Calculated properties

Task: estimate the r2SCAN meta-GGA result for VMoP2 (space group Imm2).
Answer: formation energy -0.80 eV atom⁻¹

Task: estimate the r2SCAN meta-GGA result for rhombohedral Mg2Be2Se3Te (space group R3m) (uniaxial strain ε = -2% along [1-100]).
Answer: atomic volume 22.9 Å³/atom

Q: What does r2SCAN meta-GGA give for orthorhombic Ni3S (space group Cmcm) (under biaxial strain of +1.5% in the (001) plane)?
A: The lattice parameter along the a axis is 6.766 Å, the lattice parameter b is 5.014 Å, the unit-cell parameter c is 5.483 Å, the crystallographic density Dx is 7.432 g cm⁻³, the ⟨dNN⟩ is 2.154 Å and the shortest Ni–neighbor distance in the first coordination shell is 2.125 Å.

Q: What does PET-MAD-S 1.6 (machine-learned potential) give for stannite-type copper cadmium tin selenide?
A: The wavenumber of the lowest-lying optical phonon at the Brillouin zone centre (negative if imaginary) is 51.26 cm⁻¹.